First-principles data

crystal  case  functional  remark  Φ_bare [eV]
Cu(100) (clean surface)  ordered monolayer of the alkyne C14H26 (R-C≡CH → RCC* + ½ H2, R = dodecyl), 2-molecule cell, 5.26 molecules/nm²  optB88-vdW on rev-vdW-DF2 geometries  not checked against measurements; noisy by about 0.05 eV  4.83
Mo(110) (clean surface)  ordered monolayer of the carboxylic acid C3H6O2 (R-COOH → RCOO* + ½ H2, R = ethyl), 1-molecule cell, 3.58 molecules/nm²  rev-vdW-DF2  not checked against measurements  4.84
W(110) (clean surface)  ordered monolayer of the carboxylic acid C19H38O2 (R-COOH → RCOO* + ½ H2, R = octadecyl), 2-molecule cell, 4.04 molecules/nm²  optB88-vdW on rev-vdW-DF2 geometries  not checked against measurements; noisy by about 0.05 eV  5.06